Relaxed structures from a DFT study of In on Si's site at the C core of the 90° Shockley partial in SiC (F-43m)

They can include metastable forms and reference structures, such as a clean host or a free molecule. Learned potentials proposed many of the starting structures, and made any amorphous part.

The defect in the dipole's cell (C288InSi287, charge -1), relaxed in r2SCAN:
576
Lattice="15.0888 -15.1411 0.0158 16.9147 15.1411 -0.0209 0 0 12.3218" pbc="T T T"
Si 17.466 -12.301 0.021
C 12.051 -10.415 0.01
C 17.412 -10.434 0.029
Si 19.155 -9.748 0.009
C 8.424 -7.882 0.024
C 19.178 -7.874 0.024
Si 15.627 -7.267 0.032
Si 20.925 -7.258 0.011
Si 10.221 -7.242 0.011
C 15.645 -5.36 0.003
C 20.934 -5.382 0.007
Si 22.703 -4.787 0.022
Si 6.6 -4.696 0.011
C 22.757 -2.9 0.024
C 27.847 -2.918 0.008
C 6.524 -2.806 0.006
C 12.192 -2.819 0.003
C 17.539 -2.841 0
Si 2.874 -2.198 0.011
Si 14.028 -2.175 0.011
C 2.616 -0.313 0.033
C 14.29 -0.293 0.011
Si 0.81 0.32 0.004
Si 6.051 0.358 0.016
C 16.276 2.219 0
C 27.266 2.157 0.005
Si 18.078 2.845 -0.005
Si 29.044 2.832 -0.008
Si 12.823 2.904 0
C 18.151 4.736 0.001
C 23.542 4.681 0.03
C 12.867 4.769 0.005
Si 25.344 5.33 0.006
Si 14.629 5.381 0.003
Si 19.947 5.355 0.005
C 9.346 7.242 -0.004
C 14.637 7.258 0.006
C 19.963 7.253 0.003
Si 11.107 7.853 0.019
Si 16.4 7.889 0
Si 21.752 7.887 0.007
C 11.084 9.715 0.047
C 16.363 9.775 -0.004
C 21.729 9.788 -0.004
Si 12.829 10.355 0.006
Si 18.127 10.409 -0.007
C 18.03 12.296 -0.015
Si 14.472 12.908 -0.017
Si 10.915 0.502 0.137
Si 23.54 2.755 0.066
Si 24.525 -2.324 0.171
C 25.057 -0.501 0.607
Si 8.814 0.504 1.164
C 26.592 -0.494 1.317
C 9.407 -2.731 1.449
C 13.053 -12.935 1.546
Si 14.817 -12.294 1.549
C 14.741 -10.407 1.549
C 20.042 -10.376 1.534
C 11.124 -7.885 1.548
C 21.796 -7.885 1.544
Si 12.931 -7.254 1.544
Si 18.269 -7.257 1.548
C 18.295 -5.37 1.544
C 7.546 -5.298 1.548
C 12.965 -5.35 1.547
Si 20.068 -4.757 1.545
Si 9.366 -4.66 1.508
Si 14.774 -4.728 1.542
C 20.151 -2.87 1.54
C 14.877 -2.829 1.549
Si 16.696 -2.204 1.538
Si 11.337 -2.15 1.527
C 22.172 -0.382 1.489
C 16.935 -0.314 1.527
Si 18.76 0.311 1.498
Si 30.175 0.313 1.511
C 3.269 2.211 1.539
C 13.645 2.23 1.543
C 18.958 2.201 1.529
C 8.451 2.318 1.464
Si 20.792 2.804 1.534
Si 4.987 2.897 1.518
Si 10.201 2.948 1.524
Si 15.423 2.855 1.542
C 15.494 4.742 1.543
C 20.842 4.709 1.543
C 26.24 4.667 1.539
C 10.223 4.796 1.537
Si 6.704 5.399 1.509
Si 11.99 5.384 1.544
Si 17.273 5.37 1.541
C 17.288 7.261 1.541
Si 13.749 7.875 1.547
Si 19.068 7.891 1.54
C 13.715 9.751 1.549
C 19.039 9.786 1.536
Si 15.463 10.396 1.537
Si 20.82 10.429 1.535
C 15.371 12.28 1.524
Si 17.11 12.93 1.524
C 16.887 14.818 1.519
Si 11.131 -9.801 1.551
Si 16.514 -9.775 1.551
C 16.497 -7.887 1.574
Si 23.557 -7.295 1.553
Si 7.536 -7.231 1.562
C 23.548 -5.446 1.559
Si 25.294 -4.838 1.625
C 3.824 -2.817 1.555
Si 21.925 -2.274 1.553
Si 26.967 -2.329 1.555
Si 5.611 -2.148 1.568
C 5.339 -0.263 1.613
C 11.756 -0.295 1.59
Si 3.484 0.334 1.566
Si 13.497 0.34 1.562
Si 26.269 2.729 1.552
Si 22.65 5.328 1.568
C 11.993 7.246 1.555
C 22.659 7.252 1.551
C 25.266 -2.995 1.716
C 24.382 2.107 1.657
Si 23.92 0.232 1.869
C 9.091 -0.276 2.892
Si 8.6 -2.104 3.021
C 29.279 -0.336 3.011
Si 21.34 0.267 3.018
Si 27.403 0.266 2.964
Si 7.582 2.945 3.014
C 7.589 4.798 3.042
C 15.718 -12.93 3.089
Si 17.471 -12.293 3.092
C 12.05 -10.421 3.089
C 17.404 -10.412 3.087
Si 13.838 -9.779 3.087
Si 19.157 -9.765 3.081
C 8.436 -7.883 3.096
C 13.821 -7.885 3.086
C 19.146 -7.893 3.083
Si 15.613 -7.258 3.085
Si 20.905 -7.278 3.08
Si 10.235 -7.231 3.084
C 15.644 -5.362 3.084
C 20.908 -5.419 3.085
C 10.254 -5.301 3.071
Si 22.672 -4.848 3.092
Si 12.082 -4.704 3.087
Si 17.431 -4.738 3.083
Si 6.65 -4.638 3.093
C 22.678 -3.02 3.089
C 27.85 -2.902 3.102
C 12.163 -2.802 3.096
C 17.535 -2.846 3.08
C 6.644 -2.672 3.092
Si 2.866 -2.203 3.089
Si 14.024 -2.187 3.09
Si 19.325 -2.226 3.077
C 2.623 -0.317 3.087
C 14.294 -0.3 3.111
C 19.546 -0.335 3.056
Si 0.824 0.321 3.071
Si 10.863 0.349 3.091
Si 16.103 0.326 3.086
C 11.015 2.241 3.059
C 16.283 2.216 3.078
C 21.656 2.156 3.096
C 27.243 2.164 3.065
C 5.829 2.344 3.068
Si 18.084 2.842 3.073
Si 29.034 2.822 3.061
Si 12.787 2.863 3.076
C 12.846 4.742 3.083
C 18.156 4.736 3.078
C 23.542 4.681 3.129
Si 25.35 5.329 3.087
Si 9.348 5.399 3.073
Si 14.617 5.367 3.082
Si 19.953 5.358 3.082
C 14.629 7.247 3.085
C 9.351 7.252 3.082
C 19.971 7.264 3.08
Si 11.114 7.849 3.102
Si 16.395 7.884 3.081
Si 21.765 7.904 3.085
C 11.095 9.701 3.129
C 16.36 9.77 3.077
C 21.759 9.828 3.075
Si 12.829 10.36 3.095
Si 18.123 10.405 3.074
C 18.025 12.292 3.064
Si 14.467 12.918 3.056
Si 6.017 0.495 3.216
Si 23.531 2.757 3.186
Si 24.358 -2.348 3.268
C 23.845 -0.514 3.732
Si 8.108 0.508 4.252
C 22.305 -0.503 4.404
C 26.735 -0.38 4.548
C 13.039 -12.939 4.622
Si 14.812 -12.299 4.628
C 14.737 -10.41 4.628
C 20.041 -10.372 4.626
Si 11.149 -9.779 4.63
Si 16.512 -9.778 4.623
C 11.134 -7.872 4.622
C 16.494 -7.89 4.597
C 21.798 -7.883 4.615
Si 18.266 -7.261 4.619
Si 23.558 -7.285 4.635
Si 7.535 -7.233 4.634
Si 12.937 -7.249 4.629
C 18.29 -5.377 4.624
C 23.55 -5.429 4.644
C 7.545 -5.302 4.632
C 12.97 -5.35 4.622
Si 20.061 -4.77 4.623
Si 9.364 -4.663 4.623
Si 14.777 -4.728 4.628
C 20.137 -2.893 4.621
C 3.807 -2.835 4.624
C 14.883 -2.833 4.623
C 9.4 -2.733 4.618
Si 21.907 -2.33 4.611
Si 26.961 -2.272 4.632
Si 16.698 -2.204 4.622
Si 5.575 -2.149 4.629
C 16.938 -0.315 4.62
Si 3.421 0.326 4.644
Si 18.741 0.314 4.603
Si 30.154 0.311 4.571
Si 13.433 0.352 4.643
C 3.262 2.211 4.616
C 13.633 2.232 4.618
C 18.946 2.206 4.617
C 8.441 2.318 4.551
Si 20.772 2.819 4.621
Si 26.338 2.808 4.638
Si 4.983 2.903 4.618
Si 10.195 2.902 4.599
Si 15.42 2.852 4.616
C 15.491 4.739 4.621
C 20.835 4.72 4.627
C 26.276 4.711 4.622
C 10.219 4.768 4.61
Si 22.643 5.34 4.648
Si 6.706 5.397 4.592
Si 11.984 5.374 4.627
Si 17.272 5.367 4.619
C 11.991 7.238 4.639
C 17.287 7.257 4.62
C 22.655 7.258 4.628
Si 13.749 7.869 4.627
Si 19.067 7.886 4.62
C 13.718 9.743 4.628
C 19.035 9.779 4.614
Si 15.463 10.397 4.616
Si 20.814 10.42 4.614
C 15.37 12.285 4.602
Si 17.111 12.931 4.602
C 16.889 14.821 4.584
Si 25.304 -4.826 4.683
C 25.281 -2.974 4.74
Si 11.294 -2.152 4.65
C 5.166 -0.29 4.682
C 11.573 -0.265 4.693
C 24.555 2.141 4.742
Si 24.989 0.259 4.954
C 7.826 -0.286 5.962
Si 21.512 0.258 6.049
C 17.412 -10.434 6.147
C 19.178 -7.874 6.141
Si 15.627 -7.267 6.14
C 10.267 -5.327 6.149
Si 8.32 -2.14 6.094
C 19.634 -0.337 6.102
C 29.361 -0.341 6.126
Si 16.091 0.331 6.15
Si 27.568 0.264 6.082
C 21.687 2.158 6.137
C 5.877 2.252 6.145
Si 7.589 2.933 6.102
C 7.583 4.788 6.128
Si 9.346 5.387 6.148
C 18.03 12.296 6.146
Si 14.472 12.908 6.143
C 15.71 -12.932 6.17
Si 17.466 -12.301 6.162
C 12.051 -10.415 6.171
Si 13.839 -9.775 6.174
Si 19.155 -9.748 6.155
C 8.424 -7.882 6.17
C 13.822 -7.882 6.169
Si 20.926 -7.258 6.151
Si 10.221 -7.242 6.157
C 15.645 -5.36 6.168
C 20.934 -5.382 6.166
Si 22.703 -4.787 6.183
Si 6.6 -4.696 6.172
Si 12.092 -4.716 6.165
Si 17.431 -4.737 6.168
C 22.757 -2.901 6.184
C 27.847 -2.918 6.168
C 6.524 -2.806 6.167
C 12.192 -2.819 6.158
C 17.539 -2.841 6.162
Si 2.874 -2.198 6.173
Si 14.029 -2.175 6.154
Si 19.337 -2.222 6.154
C 2.616 -0.313 6.193
C 14.289 -0.292 6.156
Si 0.81 0.32 6.165
Si 6.051 0.358 6.178
C 16.276 2.219 6.157
C 27.266 2.157 6.166
C 11.072 2.348 6.154
Si 18.078 2.845 6.155
Si 23.54 2.756 6.226
Si 29.044 2.832 6.156
Si 12.823 2.904 6.16
C 18.151 4.736 6.161
C 23.542 4.681 6.188
C 12.867 4.769 6.166
Si 25.344 5.331 6.164
Si 14.629 5.381 6.163
Si 19.947 5.355 6.165
C 9.346 7.242 6.158
C 14.637 7.258 6.167
C 19.963 7.253 6.163
Si 11.107 7.853 6.181
Si 16.4 7.889 6.161
Si 21.752 7.887 6.167
C 11.084 9.715 6.208
C 16.363 9.775 6.157
C 21.729 9.788 6.157
Si 12.829 10.355 6.166
Si 18.127 10.409 6.154
Si 24.525 -2.324 6.331
Si 10.915 0.503 6.299
C 25.058 -0.501 6.767
Si 8.815 0.504 7.327
C 16.602 -7.964 7.519
C 26.591 -0.497 7.475
C 9.409 -2.733 7.609
C 22.173 -0.382 7.65
C 8.45 2.318 7.627
C 13.05 -12.94 7.708
Si 14.814 -12.292 7.712
C 14.737 -10.407 7.71
C 20.034 -10.37 7.69
Si 11.119 -9.809 7.713
Si 16.525 -9.787 7.678
C 11.085 -7.89 7.688
C 21.783 -7.883 7.698
Si 12.888 -7.268 7.707
Si 18.283 -7.265 7.674
Si 23.549 -7.295 7.711
Si 7.538 -7.233 7.718
C 12.965 -5.352 7.709
C 18.295 -5.37 7.705
C 23.546 -5.446 7.72
C 7.547 -5.299 7.708
Si 20.065 -4.757 7.706
Si 9.368 -4.663 7.669
Si 14.773 -4.684 7.705
C 20.154 -2.868 7.701
C 3.824 -2.816 7.716
C 14.867 -2.79 7.689
Si 21.926 -2.274 7.714
Si 26.967 -2.331 7.715
Si 11.341 -2.151 7.687
Si 16.696 -2.191 7.7
Si 5.61 -2.146 7.729
C 11.758 -0.296 7.749
C 16.936 -0.304 7.685
Si 3.481 0.341 7.725
Si 13.5 0.337 7.718
Si 18.761 0.315 7.659
Si 30.174 0.312 7.672
C 3.263 2.222 7.694
C 13.647 2.228 7.701
C 18.959 2.204 7.688
Si 26.263 2.724 7.713
Si 20.793 2.805 7.694
Si 4.982 2.903 7.677
Si 10.2 2.947 7.686
Si 15.424 2.855 7.701
C 15.495 4.741 7.703
C 20.843 4.71 7.703
C 26.231 4.661 7.698
C 10.222 4.796 7.7
Si 22.65 5.328 7.728
Si 6.697 5.401 7.668
Si 11.989 5.383 7.706
Si 17.274 5.37 7.702
C 11.991 7.245 7.718
C 17.289 7.261 7.702
C 22.66 7.251 7.709
Si 13.748 7.874 7.708
Si 19.069 7.891 7.701
C 13.715 9.75 7.71
C 19.04 9.786 7.697
Si 15.463 10.396 7.697
Si 20.82 10.43 7.696
C 15.371 12.28 7.685
Si 17.11 12.93 7.685
C 16.887 14.818 7.68
Si 25.293 -4.839 7.786
C 5.337 -0.261 7.775
C 24.378 2.105 7.817
C 25.265 -2.996 7.876
Si 23.92 0.231 8.029
C 9.094 -0.277 9.054
Si 27.397 0.258 9.124
C 15.715 -12.93 9.25
C 12.017 -10.46 9.25
C 17.396 -10.406 9.248
Si 13.793 -9.8 9.248
Si 19.147 -9.759 9.242
C 13.59 -7.972 9.247
C 19.135 -7.889 9.244
In 15.594 -7.251 9.246
Si 20.894 -7.276 9.241
Si 10.223 -7.236 9.245
C 20.907 -5.417 9.246
C 10.253 -5.304 9.232
C 15.653 -5.123 9.245
Si 12.085 -4.707 9.248
Si 17.437 -4.695 9.244
C 17.558 -2.809 9.241
Si 2.867 -2.2 9.25
Si 19.335 -2.209 9.238
Si 8.603 -2.105 9.182
C 2.623 -0.312 9.248
C 19.554 -0.323 9.217
C 29.277 -0.339 9.172
Si 0.823 0.324 9.232
Si 16.104 0.331 9.247
Si 21.343 0.272 9.179
C 27.229 2.148 9.225
C 11.016 2.239 9.221
C 16.284 2.22 9.239
C 5.824 2.349 9.229
Si 18.085 2.844 9.234
Si 29.017 2.804 9.221
Si 7.578 2.947 9.175
Si 12.789 2.859 9.237
C 12.847 4.739 9.244
C 18.157 4.738 9.239
C 7.582 4.8 9.203
Si 25.345 5.326 9.247
Si 9.343 5.399 9.234
Si 14.618 5.366 9.243
Si 19.954 5.359 9.243
C 14.629 7.247 9.246
C 9.343 7.252 9.243
C 19.974 7.264 9.241
Si 16.396 7.884 9.242
Si 21.768 7.904 9.246
C 16.36 9.77 9.238
C 21.76 9.828 9.237
Si 18.124 10.406 9.235
C 18.025 12.293 9.225
Si 14.466 12.917 9.217
Si 17.465 -12.284 9.253
C 8.427 -7.887 9.257
Si 22.67 -4.848 9.253
Si 6.652 -4.639 9.254
C 22.679 -3.02 9.25
C 27.849 -2.904 9.263
C 12.165 -2.802 9.257
C 6.645 -2.672 9.253
Si 14.025 -2.176 9.251
C 14.295 -0.291 9.272
Si 10.866 0.347 9.252
C 21.657 2.159 9.257
Si 23.529 2.757 9.346
C 23.539 4.68 9.29
Si 11.109 7.848 9.263
C 11.093 9.7 9.29
Si 12.828 10.358 9.255
Si 24.358 -2.349 9.428
Si 6.014 0.499 9.377
C 23.847 -0.515 9.892
Si 8.107 0.509 10.411
C 22.306 -0.502 10.565
C 26.733 -0.385 10.711
Si 30.153 0.309 10.732
C 8.44 2.319 10.71
C 16.889 14.821 10.745
C 13.035 -12.944 10.783
Si 14.808 -12.297 10.788
C 14.733 -10.411 10.789
C 20.032 -10.367 10.792
Si 11.137 -9.785 10.79
Si 16.523 -9.79 10.818
C 11.094 -7.876 10.804
C 21.785 -7.881 10.782
Si 12.893 -7.263 10.788
Si 18.28 -7.269 10.814
Si 23.55 -7.284 10.798
Si 7.537 -7.234 10.799
C 12.971 -5.352 10.782
C 18.289 -5.377 10.784
C 23.548 -5.429 10.806
C 7.546 -5.303 10.794
Si 20.059 -4.77 10.784
Si 25.302 -4.827 10.845
Si 9.365 -4.665 10.784
Si 14.776 -4.685 10.787
C 20.14 -2.891 10.782
C 3.807 -2.835 10.784
C 14.874 -2.795 10.805
C 9.402 -2.735 10.78
Si 21.909 -2.33 10.773
Si 26.961 -2.274 10.794
Si 11.298 -2.153 10.812
Si 16.698 -2.192 10.782
Si 5.575 -2.147 10.789
C 5.163 -0.287 10.843
C 16.939 -0.305 10.784
Si 3.419 0.332 10.807
Si 13.437 0.349 10.81
Si 18.742 0.319 10.764
C 3.256 2.222 10.783
C 13.635 2.23 10.782
C 18.947 2.209 10.779
Si 20.773 2.82 10.782
Si 26.333 2.803 10.798
Si 4.978 2.908 10.781
Si 10.195 2.902 10.759
Si 15.422 2.852 10.778
C 15.492 4.739 10.782
C 20.836 4.721 10.788
C 26.266 4.706 10.785
C 10.218 4.767 10.769
Si 22.643 5.34 10.81
Si 6.699 5.4 10.755
Si 11.984 5.373 10.787
Si 17.273 5.367 10.78
C 11.989 7.237 10.799
C 17.288 7.257 10.781
C 22.657 7.258 10.792
Si 13.748 7.869 10.788
Si 19.068 7.886 10.781
C 13.717 9.742 10.789
C 19.036 9.779 10.775
Si 15.462 10.397 10.777
Si 20.814 10.42 10.775
C 15.37 12.285 10.763
Si 17.11 12.931 10.763
C 25.28 -2.975 10.901
C 11.576 -0.266 10.855
C 24.551 2.138 10.904
C 16.599 -7.968 10.974
Si 24.988 0.257 11.115
C 7.826 -0.286 12.121
Si 21.512 0.258 12.209
Si 27.568 0.263 12.243
C 15.71 -12.933 12.332
Si 13.839 -9.775 12.328
C 13.822 -7.882 12.327
C 10.267 -5.327 12.314
Si 12.092 -4.716 12.32
Si 17.431 -4.737 12.321
Si 19.337 -2.223 12.313
Si 8.32 -2.139 12.254
C 19.634 -0.337 12.263
C 29.361 -0.341 12.288
Si 16.091 0.331 12.315
C 21.687 2.157 12.299
C 5.877 2.252 12.305
C 11.072 2.348 12.314
Si 7.589 2.933 12.262
C 7.583 4.788 12.288
Si 9.346 5.387 12.308
